DFT results

Q: What does transition-state theory with Eckart tunneling on CCSD(T)//ωB97X-D3(BJ) give for the gas-phase reaction HF + cyclo[OSiH2OSiH2OSiH2OSiH2] → HOSiH2OSiH2OSiH2OSiH2F (second reactant: a molecular model of a siloxane ring of four Si; surface modeled: silica) (remark: not checked against measurements)?
A: The base-10 logarithm of the limiting high-pressure rate constant k_∞ in cm³ molecule⁻¹ s⁻¹ at 100 °C is -24.5, the base-10 logarithm of the limiting high-pressure rate constant k_∞ in cm³ molecule⁻¹ s⁻¹ at 200 °C is -22.0, the base-10 logarithm of the limiting high-pressure rate constant k_∞ in cm³ molecule⁻¹ s⁻¹ at 300 °C is -20.4 and the base-10 logarithm of the limiting high-pressure rate constant k_∞ in cm³ molecule⁻¹ s⁻¹ at 400 °C is -19.3.